Calculated properties

formula, method, remark, result
a-Si₀.₇₆B₀.₂₄O₀.₇₅N₀.₇₅, r2SCAN, a learned potential made the glass, static dielectric constant 5.86
a-B₀.₄₅C₀.₀₅N₀.₄H₀.₁ (2.497 g/cc), r²SCAN+rVV10, a learned potential made the glass, Young's modulus 276 GPa; mean coordination 3.35; mean bond length 1.504 Å; formation energy -0.711 eV/atom; pressure 2.4 GPa
a-ZnO-WO₃-In₂O₃ (molar ratio 71:21.5:7.5), r²SCAN+rVV10, a learned potential made the glass, density 6.386 g/cm³; Young's modulus 80.3 GPa; mean coordination of the cations 4.71; mean bond length 1.990 Å; formation energy -1.82 eV/atom
a-Ge₂₀Se₄₀Si₁₀Te₃₀, r²SCAN+rVV10, a learned potential made the glass, density 4.511 g/cm³; Young's modulus 17.2 GPa; mean coordination 2.62; mean bond length 2.471 Å; formation energy -0.149 eV/atom
a-Ge₃₀S₇₀, a learned potential, -, density 2.353 g/cm³; number density 32.03 atoms/nm³; mean coordination 2.61
a-SiO₂-B₂O₃-Na₂O-Al₂O₃ (molar ratio 66.7:14.7:12:6.7), r²SCAN with HSE06's shift, a learned potential made the glass, calculated Tauc gap 6.78 eV; refractive index at 633 nm 1.463
a-Se₃₇Sb₂₅Te₂₅Ge₁₃, r²SCAN with HSE06's shift, "a learned potential made the glass; this method failed a lab check: Tauc gap, between like materials", calculated Tauc gap 1.09 eV
a-Hf₀.₆Y₀.₃₄Si₀.₀₆O₀.₇₃N₀.₇₃, r²SCAN with HSE06's shift, a learned potential made the glass, calculated Tauc gap 3.52 eV; refractive index at 633 nm 2.371
Fe₄₉Co₂₇B₂₄ amorphous alloy, r2SCAN, a learned potential made the glass, density 7.614 g/cm³; mean coordination 12.2; mean bond length 2.426 Å; formation energy -0.0164 eV/atom
a-Te₄₁S₃₈P₁₂Ge₉, r²SCAN+rVV10, a learned potential made the glass, density 4.057 g/cm³; Young's modulus 18.2 GPa; mean coordination 2.40; mean bond length 2.434 Å; formation energy -0.0498 eV/atom
amorphous Ge5Se65Te30, r²SCAN with HSE06's shift, a learned potential made the glass, refractive index at 1550 nm 3.531
a-Ta₂O₅-TiO₂-Bi₂O₃ (molar ratio 44.5:43.8:11.7), r²SCAN with HSE06's shift, a learned potential made the glass, calculated Tauc gap 4.23 eV; refractive index at 633 nm 2.215